With r2SCAN+rVV10, we obtain for YMnB (P4/nmm) a resistivity times mean free path along worst axis of 20.3 ×10⁻¹⁶ Ω m² and a spin polarisation of current of 23 %.
With DFT-HSE06, we obtain for C11H8FeN4O7 (P-1) a computed band gap of 1.08 eV.
Calculations on CsLi6IrO6 (R-3m) with DFT-HSE06 yield a computed least direct gap of 1.66 eV.
With r2SCAN+rVV10, we obtain for CaPbZnCl6 (P-31c) a field gradient Vzz (Ca) of 0.96 ×10²¹ V/m², a field gradient's asymmetry (Ca) of 0.00, a quadrupole coupling size (Ca) of 0.946 MHz, a highest NQR line (Ca) of 0.203 MHz, a field gradient Vzz (Pb) of 0.22 ×10²¹ V/m² and a field gradient's asymmetry (Pb) of 0.00.
Calculations on Y6PtIn2 (P-62m) with DFT-r2SCAN yield a computed band gap with spin-orbit coupling of 0.00 eV.
Calculations on Ag3AlS3 (P21/c) with DFT-r2SCAN yield an electron density of states mass of 0.25 m_e, an effective density of conduction states at 300 K of 3.1e+18 per cm³, a distance to the next conduction band of 1.11 eV, a hole mass of 0.76 m_e, a hole density of states mass of 0.88 m_e and an effective density of valence states at 300 K of 2.1e+19 per cm³.
Calculations on Ag2AuZn2 (C2/m) with DFT-r2SCAN (remark: elastically unstable) yield an elastic constant (C46) of 16.6 GPa.
Calculations on ZrTa2Ga (Cmcm) with DFT-r2SCAN yield a bulk modulus of 152 GPa.
With r2SCAN+rVV10, we obtain for BeS (beryllium sulphide) (P-3m1) a hole mass (in the ab plane) of 3.0 m_e and a hole mass (along c) of 0.34 m_e.
Calculations on Mg2WO5 (Cmcm) with DFT-r2SCAN yield a bulk modulus of 133 GPa.
Calculations on Zr4Cu3P8 (P-4m2) with DFT-r2SCAN yield an interband ε2 (0.5 eV) of 31, an interband ε2 (0.75 eV) of 21, an interband ε2 (1 eV) of 20, an interband ε2 (1.25 eV) of 21, an interband ε2 (1.5 eV) of 24 and an interband ε2 (2 eV) of 21.
With DFT-r2SCAN, we obtain for La4MgNi (F-43m) a permittivity at 633 nm (ε1) of -13 and a permittivity at 633 nm (ε2) of 20.